formula; space group; theory; result
Ta7C; P63/mmc; DFT (r2SCAN); atomic volume 16.9 Å³/atom
Al2Ge; P21/m; DFT (r2SCAN); "crystallographic density D_x 3.66 g/cm^3; energy relative to the most stable decomposition products 124 meV per atom; E_coh 3.56 eV per atom; density of states at the Fermi level 0.26 per eV per atom"